DFT results

tetragonal trinickel phosphide, (110) surface, terminated by 2 Ni, with NiP beneath / r2SCAN / isotropic surface stress f (tensile positive): 1.9 N/m
YBiCl₆ (space group #5) / r2SCAN+rVV10 / E_f: -1.9 eV per atom
Li6Ho(BO3)3 (space group P21/c), Li vacancy, site 4e at 0.43 0.0 0.32 / r2SCAN with HSE06 band edges (remark: further charges may be stable) / no. of unpaired e⁻ (charge 0): 1 / no. of unpaired e⁻ (charge -1): 0.00
Y₃IrO₆ (space group #148), antisite iridium on the yttrium sublattice (IrY) / HSE06 / E(+/-) - E_VBM: 0.87 eV / E_CBM - E(+/-): 2.98 eV / E(-/2-) - E_VBM: 1.92 eV / E_CBM - E(-/2-): 1.93 eV / E(2-/4-) - E_VBM: 2.79 eV / E_CBM - E(2-/4-): 1.06 eV
AgHg₂InS₄ (space group #121), (001) surface, terminated by a half layer of Hg, with 2 S beneath, from the bulk band edges / HSE06 / electron affinity (EA): 5.0 eV
tetradymite (Bi₂Te₂S) (space group #166), electron self-trapping / r2SCAN+rVV10 (remark: no self-trapped carrier was found) / EST: 0.00 eV
Zr₅Sn₃ (space group #193), (101̄0) surface, Sn-terminated, with Zr beneath / r2SCAN / work function φ: 4.3 eV
delafossite CuRhO2 (space group R-3m), (01-15) surface, ending in half a plane of RhO2 over Cu / r2SCAN / shift of the outer O atoms toward the vacuum, relative to the slab midplane: -0.08 Å / shift of the outer Rh atoms toward the vacuum, relative to the slab midplane: -0.09 Å
Ca10Si6F (space group I-42m), (112) surface, ending in Ca over 2 Ca and, on the other side, ending in Ca2F over Ca and 2 Ca / r2SCAN / averaged surface energy E_surf: 0.76 J/m² / average of the principal surface stresses (mean of both faces, tension positive): 0.9 N/m
WRu₃ (space group #187), Ruᵢ diffusion, path: the easiest that leads in all three directions / r2SCAN on a learned potential's paths / migration energy for three-dimensional diffusion: 3.80 eV
lithium aluminum amide (LiAl(NH₂)₄) (space group #14), oxygen-for-nitrogen substitution (ON), 4e site (0.31, 0.24, 0.02), in equilibrium with the decomposition products of the host / r2SCAN+rVV10 with HSE06 band edges (remark: further charges may be stable) / formation energy with the Fermi level at midgap: 0.86 eV
SrGaGe (space group #194), (101̄0) surface, terminated by 0.5 Sr (out of 2 Sr), with Ga (out of GaGe), Ge (out of GaGe), 1.5 Sr (out of 2 Sr) and GaGe beneath / r2SCAN / work function φ: 3.0 eV
Zr3Al3C5 (space group P63/mmc), Al and Zr on each other's sites, charge: 0 / r2SCAN / formation energy of a close antisite pair: 3.25 eV
BaSiO3 (space group R-3m), Co on Si's site, site 6c at 0 0 0.38 / HSE06 / E(0/-) - E_VBM: 0.42 eV / E_CBM - E(0/-): 4.89 eV / E(-/2-) - E_VBM: 1.89 eV / E_CBM - E(-/2-): 3.42 eV / E(2-/3-) - E_VBM: 4.77 eV / E_CBM - E(2-/3-): 0.54 eV
Ga₂₇As₂₆N (space group #1), antisite nitrogen on the gallium sublattice (NGa), on the 1a site, fractional coordinates 0.26, 0.52, 0.93 / DD-RSH-CAM (remark: further charges may be stable) / E(+/0) - E_VBM: 0.32 eV / E_CBM - E(+/0): 0.86 eV / E(0/-) - E_VBM: 1.02 eV / E_CBM - E(0/-): 0.15 eV / E(-/2-) - E_VBM: 1.12 eV / E_CBM - E(-/2-): 0.05 eV
Cu₃As₀.₇₅Fe₀.₂₅S₄ (space group #121), disordered solid solution / r2SCAN / enthalpy of mixing: -1.1 meV/atom / regular solution parameter Ω: -0.048 eV per shared site / net spin magnetic moment per atom: 0.09 μB per atom / ρ: 4.49 g cm⁻³ / unit-cell volume increase over the Vegard value: 0.0 %
alpha-aluminum(III) oxide (space group #167), lanthanum-fluorine pair (LaAl–FO) / HSE06 / Eb for F_O⁺ + La_Al⁺ ⇌ (F_O-La_Al)²⁺ (> 0 is attractive): 0.14 eV / Eb for F_O⁺ + La_Al⁰ ⇌ (F_O-La_Al)⁺ (> 0 is attractive): 0.43 eV / Eb for F_O⁻ + La_Al⁰ ⇌ (F_O-La_Al)⁻ (> 0 is attractive): 1.56 eV
Y₃Mg₃Ir₂Pt (space group #189), (0001) surface, Y₃Pt-terminated, with Mg₃Ir₂ beneath / r2SCAN / work function φ: 3.3 eV
Na₂PbI₄ (space group #65), thallium-for-lead substitution (TlPb) / HSE06 / E(+/0) - E_VBM: 0.71 eV / E_CBM - E(+/0): 2.86 eV / E(0/-) - E_VBM: 0.91 eV / E_CBM - E(0/-): 2.66 eV
Ba₃In₂(PO₄)₄ (space group #14), (100) surface, terminated by O (out of PO), with O, P (out of PO) and O beneath, from the bulk band edges / r2SCAN / electron affinity (EA): 4.2 eV
dolomite (calcium magnesium dicarbonate), fluorine-for-oxygen substitution (FO) / r2SCAN with HSE06 band edges / 300 K emission peak width (FWHM) for capture of a VBM hole by the 0 charge state: 1.09 eV
bixbyite diindium trioxide, migration of the Zn_In–Va_In pair, -4 charge state / RPA+ on r2SCAN's orbitals (remark: The guest and the vacancy have formal charges of one sign, so they may repel, and be kept together only by the definition; this method missed its lab check) / activation energy for 3D migration: 2.03 eV
rutile titanium(IV) oxide, migration of the Si_Ti–Va_Ti pair, -4 charge state / r2SCAN / migration barrier for 3D diffusion: 1.61 eV / highest transition-state energy among solute hops: 1.57 eV
columbite ferrous niobate / r2SCAN+U / energy above the hull (EAH): 0.0 meV/atom / ρ: 5.39 g cm⁻³
argentic oxide (AgO) (space group #14), (101̄) surface, O-terminated, with 2 Ag beneath / r2SCAN / isotropic surface stress f (tensile positive): 0.4 N/m
AgInTeSe (space group #160), (112̄0) surface, AgInTeSe-terminated, with AgInTeSe beneath / r2SCAN+rVV10 / shift of the outer Se atoms toward the vacuum, relative to the slab midplane: -0.47 Å / shift of the outer In atoms toward the vacuum, relative to the slab midplane: -0.82 Å / shift of the outer Te atoms toward the vacuum, relative to the slab midplane: 0.77 Å / shift of the outer Ag atoms toward the vacuum, relative to the slab midplane: -0.68 Å
zincblende beryllium telluride, vacant tellurium site (VTe), growth conditions giving the lowest defect formation energy / r2SCAN with HSE06 band edges (remark: further charges may be stable) / formation energy in the +2 charge state with the Fermi level at the valence band maximum: 1.29 eV / formation energy in the +1 charge state with the Fermi level at the valence band maximum: 2.42 eV / formation energy in the 0 charge state with the Fermi level at the valence band maximum: 3.84 eV / formation energy in the -1 charge state with the Fermi level at the valence band maximum: 6.00 eV / formation energy in the -2 charge state with the Fermi level at the valence band maximum: 8.02 eV
Cd₂ZnTe₂Se (space group #36), lithium-for-cadmium substitution (LiCd) / r2SCAN+rVV10 with HSE06 band edges / E(0/-) - E_VBM: 0.06 eV / E_CBM - E(0/-): 1.69 eV
indium gallium zinc oxide (InGaZnO₄) (space group #10), vacancy-nitrogen pair (VIn–NO), ordered alloy phase / r2SCAN / metastable E(0/-) - E_VBM: 1.77 eV / metastable E(-/2-) - E_VBM: 1.53 eV / metastable E(2-/3-) - E_VBM: 1.27 eV
MnFeGe (space group #164), isolated Ta impurity / r2SCAN (remark: it replaces Mn; with a chemical potential of -0.34 eV for the replaced atom) / solution energy relative to the elemental solute: -0.33 eV
Sr₂PtCuP₂ (space group #187), (0001) surface, terminated by a half layer of Sr, with CuP beneath and, on the other side, terminated by a half layer of Sr, with PtP beneath / r2SCAN / averaged surface energy E_surf: 1.24 J/m² / average of the principal surface stresses (mean of both faces, tension positive): 0.4 N/m
BaCuScS₃ (space group #63), antisite barium on the copper sublattice (BaCu) / r2SCAN with HSE06 band edges / E(+/0) - E_VBM: 1.74 eV / E_CBM - E(+/0): 0.03 eV